1. NbW2VC4 (Cmm2): DFT (PBEsol) formation energy -0.2 eV per atom